Computed values

formula  space group  system  method  average DOS within approximately ±0.2 eV of the Fermi level [states/eV per atom]  total energy per atom referenced to zero strain [meV/atom]  mean in-plane normal stress in the tension-positive convention [GPa]
ScHfAu4Si2  Amm2  -2.4% biaxial strain in the (001) plane  hybrid DFT (HSE06)  0.202  16.90  -6.683